Calculated properties

Crystal	Symmetry	System	Method	Remark	Result
orthorhombic Nb<sub>2</sub>B<sub>3</sub>	Cmcm, No. 63	-	HSE06	-	density of states within about 0.2 eV of the Fermi level 0.233 states/eV per atom
Co<sub>3</sub>Ga	-	thin film exposing the (100) face, ≈7-Å-thick layer	r²SCAN	doubtful	work function 4.48 eV
tetragonal Hf<sub>2</sub>PdH<sub>2</sub>	I4/mmm, No. 139	Vac<sub>Hf</sub> (q = 0) center, 25-atom cell, μ<sub>i</sub> = μ<sub>i</sub>(pure element)	r²SCAN	-	formation energy 1.54 eV
ScHf<sub>5</sub>C<sub>6</sub>	-	thin film exposing the (010) face, approximately 10 Å thick, {110} in cubic notation, with zirconium replacing the outermost hafnium	PBEsol	-	work function 3.46 eV
Cs2NbOCl5	I4mm	Se substituting for Cl (site 1 of 2), 1 in 20	rMS-RPBEl	-	net spin moment of the cell 1.002 μB; largest spin moment on one atom 0.506 μB
Fe2PtAu	P4/mmm	(110) surface, 5.7 Å film	LDA	-	magnetic moment 1.62 μB/atom
cubic V<sub>4</sub>AlSe<sub>8</sub>	F-43m, No. 216	Al<sub>i</sub> (q = 0) center, supercell size: 26 atoms	HSE12s	-	net spin moment of the cell 17 μB; largest spin moment on one atom 2.567 μB
tetragonal In<sub>8</sub>Se (100)	I4/mmm, No. 139	11.3 Å thick film	HSE06	-	work function 3.97 eV
hexagonal Mg<sub>3</sub>Y<sub>3</sub>CuGe<sub>2</sub>	P-62m, No. 189	-	r²SCAN	-	lattice constant a 7.220 Å; lattice constant c 4.282 Å; density 4.711 g/cm³; mean distance to the nearest neighbour 2.844 Å; shortest distance between two atoms 2.758 Å
monoclinic W<sub>2</sub>Mo	C2/m, No. 12	Mn<sub>W</sub> center (next to 6 Mo and 2 W), sublattice concentration 1/16	PBEsol	-	substitution energy 0.60 eV
monoclinic Mn<sub>3</sub>Rh<sub>2</sub>Se<sub>8</sub>	C2/m, No. 12	-	r2SCAN+rVV10	not the ground state	density of states within about 0.4 eV of the Fermi level 0.256 states/eV per atom; spin polarisation near the Fermi level 55.05 %; largest spin moment on one atom 4.460 μB
tetragonal CrMn<sub>2</sub>Ga (110)	P4/mmm, No. 123	4.0 Å thick film	r²SCAN	-	mean distance to the nearest neighbour 2.713 Å; distance between the film's outermost nuclei 3.156 Å; shortest distance between two atoms 2.680 Å